Formula  Space group  Method  Remark  Result
MoCo2Pt  I-4m2  MACE-MPA-0 (machine-learned potential)  -  G$_H$ 116.2 GPa; polycrystalline Young's modulus (Hill) 303.1 GPa; elastic stiffness c11 358.9 GPa; elastic stiffness c12 204.0 GPa; elastic stiffness c13 194.8 GPa; elastic stiffness c33 415.3 GPa
cubic Rb$_3$TeF  No. 221  HSE  -  G$_H$ 12.06 GPa; polycrystalline Young's modulus (Hill) 29.89 GPa; elastic stiffness c11 38.29 GPa; elastic stiffness c12 9.49 GPa; elastic stiffness c44 10.71 GPa; polycrystalline Poisson's ratio ν (Hill average) 0.239
WPt8  I4/mmm  EAM (force field)  -  G$_H$ 49.82 GPa; polycrystalline Young's modulus (Hill) 140.0 GPa; elastic stiffness c11 331.4 GPa; elastic stiffness c12 189.5 GPa; elastic stiffness c13 223.1 GPa; elastic stiffness c33 286.0 GPa
Mg4Cd5HgTe10  C222  PET-MAD-S 1.6 (machine-learned potential)  -  G$_H$ 10.89 GPa; polycrystalline Young's modulus (Hill) 29.75 GPa; ω$_{max}$(Γ) of the simulation cell 279.6 cm^-1; enthalpy of mixing ΔH$_{mix}$ from the I-4m2 end members Mg$_2$Cd$_3$Te$_5$ and Mg$_2$Hg$_3$Te$_5$ 0.526 meV/atom; polycrystalline Poisson's ratio ν (Hill average) 0.366; polycrystalline longitudinal elastic wave velocity v$_l$ 3.169 km s⁻¹
monoclinic Mg$_2$SiGeO$_6$  No. 8  MACE-MPA-0 (machine-learned potential)  doubtful: it relaxed to a cell whose proportions differ from the given one's by over 8%  G$_H$ 39.25 GPa; polycrystalline Young's modulus (Hill) 98.88 GPa; ω$_{max}$(Γ) of the simulation cell 972.3 cm^-1; polycrystalline Poisson's ratio ν (Hill average) 0.260; polycrystalline longitudinal elastic wave velocity v$_l$ 5.844 km s⁻¹; polycrystalline transverse sound velocity 3.330 km s⁻¹
Sr2Au2Sb  Immm  PET-MAD-S 1.6 (machine-learned potential)  -  G$_H$ 18.74 GPa; polycrystalline Young's modulus (Hill) 49.76 GPa; polycrystalline Poisson's ratio ν (Hill average) 0.327
orthorhombic VNb$_2$In$_4$PO$_{16}$  No. 44  PET-MAD-S 1.6+D3(BJ) (machine-learned potential)  -  G$_H$ 40.06 GPa; polycrystalline Young's modulus (Hill) 102.9 GPa; ω$_{max}$(Γ) of the simulation cell 1072 cm^-1; enthalpy of mixing ΔH$_{mix}$ from the Amm2 end members In$_2$NbVO$_8$ and In$_2$NbPO$_8$ 2.993 meV/atom; polycrystalline Poisson's ratio ν (Hill average) 0.285; polycrystalline longitudinal elastic wave velocity v$_l$ 5.153 km s⁻¹
Au7Ag3  C2/m  PET-MAD-S 1.6 (machine-learned potential)  -  G$_H$ 24.56 GPa; polycrystalline Young's modulus (Hill) 68.72 GPa; polycrystalline Poisson's ratio ν (Hill average) 0.399; polycrystalline longitudinal elastic wave velocity v$_l$ 3.022 km s⁻¹; polycrystalline transverse sound velocity 1.240 km s⁻¹; Debye temperature Θ$_D$ from the average sound velocity 160.3 K
tetragonal Co$_2$Ti$_2$Y  No. 139  SevenNet-0 (machine-learned potential)  doubtful: it relaxed to a cell whose proportions differ from the given one's by over 8%  G$_H$ 29.88 GPa; polycrystalline Young's modulus (Hill) 83.07 GPa; elastic stiffness c11 144.2 GPa; elastic stiffness c12 107.8 GPa; elastic stiffness c13 112.4 GPa; elastic stiffness c33 193.1 GPa
tetragonal FeCd$_4$OSe$_4$  No. 82  CHGNet 0.3.0 (machine-learned potential)  -  G$_H$ 9.25 GPa; polycrystalline Young's modulus (Hill) 26.14 GPa; elastic stiffness c11 58.66 GPa; elastic stiffness c12 43.40 GPa; elastic stiffness c13 47.12 GPa; elastic stiffness c33 60.62 GPa
tetragonal Zr$_5$Hf$_4$Mg  No. 123  MACE-MPA-0 (machine-learned potential)  -  G$_H$ 30.25 GPa; polycrystalline Young's modulus (Hill) 80.42 GPa; elastic stiffness c11 140.5 GPa; elastic stiffness c12 36.63 GPa; elastic stiffness c13 67.97 GPa; elastic stiffness c33 86.75 GPa
Rb2CdNiF6  Fm-3m  GGA-PBEsol  not the ground state  G$_H$ 31.87 GPa; polycrystalline Young's modulus (Hill) 83.44 GPa; elastic stiffness c11 132.9 GPa; elastic stiffness c12 42.85 GPa; elastic stiffness c44 25.21 GPa; maximum site-projected spin moment 1.664 μ_B
tetragonal SnIrCa  No. 129  MACE-MPA-0 (machine-learned potential)  -  G$_H$ 25.02 GPa; polycrystalline Young's modulus (Hill) 64.23 GPa; elastic stiffness c11 93.18 GPa; elastic stiffness c12 20.61 GPa; elastic stiffness c13 35.19 GPa; elastic stiffness c33 77.03 GPa
orthorhombic Zr$_4$N$_4$At$_3$I  No. 42  PET-MAD-S 1.6+D3(BJ) (machine-learned potential)  -  G$_H$ 26.09 GPa; polycrystalline Young's modulus (Hill) 63.92 GPa; ω$_{max}$(Γ) of the simulation cell 726.4 cm^-1; enthalpy of mixing ΔH$_{mix}$ from the Pmmn end members ZrNAt and ZrNI 7.422 meV/atom; polycrystalline Poisson's ratio ν (Hill average) 0.225
orthorhombic Pt$_4$CoFe$_5$  No. 47  PET-OMat-S (machine-learned potential)  -  G$_H$ 93.32 GPa; polycrystalline Young's modulus (Hill) 240.2 GPa; polycrystalline Poisson's ratio ν (Hill average) 0.287; polycrystalline longitudinal elastic wave velocity v$_l$ 4.645 km s⁻¹; polycrystalline transverse sound velocity 2.539 km s⁻¹; Debye temperature Θ$_D$ from the average sound velocity 360.1 K
orthorhombic AuYMg$_2$  No. 63  PET-OMAD-S (machine-learned potential)  -  G$_H$ 22.51 GPa; polycrystalline Young's modulus (Hill) 60.05 GPa; polycrystalline Poisson's ratio ν (Hill average) 0.334; polycrystalline longitudinal elastic wave velocity v$_l$ 3.809 km s⁻¹; polycrystalline transverse sound velocity 1.901 km s⁻¹; Debye temperature Θ$_D$ from the average sound velocity 225.6 K
Mg2Zn4GeO8  I4/mmm  MACE-MPA-0 (machine-learned potential)  -  G$_H$ 64.79 GPa; polycrystalline Young's modulus (Hill) 168.7 GPa; ω$_{max}$(Γ) of the simulation cell 551.4 cm^-1; enthalpy of mixing ΔH$_{mix}$ from the Fm-3m end members Mg$_6$GeO$_8$ and Zn$_6$GeO$_8$ -6.519 meV/atom; polycrystalline Poisson's ratio ν (Hill average) 0.302; polycrystalline longitudinal elastic wave velocity v$_l$ 6.548 km s⁻¹
orthorhombic ZnLaGe  No. 63  PET-OMAD-S (machine-learned potential)  -  G$_H$ 45.85 GPa; polycrystalline Young's modulus (Hill) 113.6 GPa; polycrystalline Poisson's ratio ν (Hill average) 0.239; polycrystalline longitudinal elastic wave velocity v$_l$ 4.419 km s⁻¹; polycrystalline transverse sound velocity 2.588 km s⁻¹; Debye temperature Θ$_D$ from the average sound velocity 303.1 K
tetragonal NbTa$_2$O$_6$  No. 136  MACE-MPA-0 (machine-learned potential)  -  G$_H$ 75.60 GPa; polycrystalline Young's modulus (Hill) 203.9 GPa; elastic stiffness c11 302.8 GPa; elastic stiffness c12 219.2 GPa; elastic stiffness c13 166.3 GPa; elastic stiffness c33 310.9 GPa
tetragonal W$_3$CrTa$_4$N$_4$  No. 107  MACE-MPA-0 (machine-learned potential)  -  G$_H$ 107.5 GPa; polycrystalline Young's modulus (Hill) 289.3 GPa; ω$_{max}$(Γ) of the simulation cell 426.7 cm^-1; enthalpy of mixing ΔH$_{mix}$ from the P4/nmm end members TaCrN and TaWN -5.798 meV/atom; polycrystalline Poisson's ratio ν (Hill average) 0.345; polycrystalline longitudinal elastic wave velocity v$_l$ 5.355 km s⁻¹
monoclinic Sb$_2$STe$_2$  No. 10  PET-OMat-S+D3(BJ) (machine-learned potential)  -  G$_H$ 17.78 GPa; polycrystalline Young's modulus (Hill) 45.31 GPa; ω$_{max}$(Γ) of the simulation cell 211.5 cm^-1; polycrystalline Poisson's ratio ν (Hill average) 0.274
monoclinic SnZn$_5$CaLi$_5$  No. 8  PET-MAD-S 1.6 (machine-learned potential)  -  G$_H$ 12.80 GPa; polycrystalline Young's modulus (Hill) 34.05 GPa; ω$_{max}$(Γ) of the simulation cell 399.4 cm^-1; polycrystalline Poisson's ratio ν (Hill average) 0.330; polycrystalline longitudinal elastic wave velocity v$_l$ 3.512 km s⁻¹; polycrystalline transverse sound velocity 1.768 km s⁻¹
Na2ScSbSe4  P2/m  vdW-DF  -  G$_H$ 23.64 GPa; polycrystalline Young's modulus (Hill) 58.69 GPa; polycrystalline Poisson's ratio ν (Hill average) 0.241; polycrystalline longitudinal elastic wave velocity v$_l$ 4.069 km s⁻¹; polycrystalline transverse sound velocity 2.376 km s⁻¹; Debye temperature Θ$_D$ from the average sound velocity 264.1 K
Cd2Si2Sb3As  C2  SevenNet-l3i5 (machine-learned potential)  -  G$_H$ 13.87 GPa; polycrystalline Young's modulus (Hill) 37.58 GPa; ω$_{max}$(Γ) of the simulation cell 300.7 cm^-1; enthalpy of mixing ΔH$_{mix}$ from the I-42d end members CdSiAs$_2$ and CdSiSb$_2$ 18.96 meV/atom; polycrystalline Poisson's ratio ν (Hill average) 0.354; polycrystalline longitudinal elastic wave velocity v$_l$ 3.487 km s⁻¹
trigonal Nb$_3$Ta$_4$ZrN$_8$  No. 156  GGA-PBEsol  -  G$_H$ 206.7 GPa; polycrystalline Young's modulus (Hill) 515.9 GPa; elastic stiffness c11 620.0 GPa; elastic stiffness c12 226.9 GPa; elastic stiffness c13 179.2 GPa; elastic stiffness c33 655.7 GPa
rhombohedral SnAg$_5$  No. 155  PET-MAD-S 1.6 (machine-learned potential)  -  G$_H$ 24.81 GPa; polycrystalline Young's modulus (Hill) 67.81 GPa; elastic stiffness c11 117.2 GPa; elastic stiffness c12 77.76 GPa; elastic stiffness c13 59.23 GPa; elastic stiffness c33 135.3 GPa
tetragonal CaKAs  No. 129  GGA-PBEsol  -  G$_H$ 10.96 GPa; polycrystalline Young's modulus (Hill) 28.46 GPa; elastic stiffness c11 47.93 GPa; elastic stiffness c12 3.54 GPa; elastic stiffness c13 17.76 GPa
triclinic Nb$_2$TaSi$_4$Ge$_2$  No. 1  PET-OMAD-S (machine-learned potential)  -  G$_H$ 116.6 GPa; polycrystalline Young's modulus (Hill) 282.3 GPa; ω$_{max}$(Γ) of the simulation cell 373.6 cm^-1; enthalpy of mixing ΔH$_{mix}$ from the C222 end members TaNb$_2$Ge$_6$ and TaNb$_2$Si$_6$ 14.39 meV/atom; polycrystalline Poisson's ratio ν (Hill average) 0.210; polycrystalline longitudinal elastic wave velocity v$_l$ 6.405 km s⁻¹
monoclinic Ga$_2$TlCs$_3$O$_6$  No. 12  HSE  -  G$_H$ 29.52 GPa; polycrystalline Young's modulus (Hill) 80.68 GPa; enthalpy of mixing ΔH$_{mix}$ from the R-3m end members CsTlO$_2$ and CsGaO$_2$ 13.50 meV/atom; polycrystalline Poisson's ratio ν (Hill average) 0.367; polycrystalline longitudinal elastic wave velocity v$_l$ 4.358 km s⁻¹; polycrystalline transverse sound velocity 1.999 km s⁻¹
Zr4NbC4  I4/m  PET-OMat-S (machine-learned potential)  -  G$_H$ 135.0 GPa; polycrystalline Young's modulus (Hill) 325.2 GPa; elastic stiffness c11 378.6 GPa; elastic stiffness c12 81.44 GPa; elastic stiffness c13 89.61 GPa; elastic stiffness c33 369.8 GPa
monoclinic Bi$_4$SrBaO$_{12}$  No. 12  SevenNet-l3i5 (machine-learned potential)  -  G$_H$ 28.58 GPa; polycrystalline Young's modulus (Hill) 74.46 GPa; ω$_{max}$(Γ) of the simulation cell 587.5 cm^-1; enthalpy of mixing ΔH$_{mix}$ from the P-31m end members SrBi$_2$O$_6$ and BaBi$_2$O$_6$ 5.456 meV/atom; polycrystalline Poisson's ratio ν (Hill average) 0.303; polycrystalline longitudinal elastic wave velocity v$_l$ 3.911 km s⁻¹
tetragonal AlFeMn  No. 129  r²SCAN  doubtful  G$_H$ 62.28 GPa; polycrystalline Young's modulus (Hill) 158.8 GPa; elastic stiffness c11 160.4 GPa; elastic stiffness c12 103.7 GPa; elastic stiffness c13 97.20 GPa; elastic stiffness c33 145.6 GPa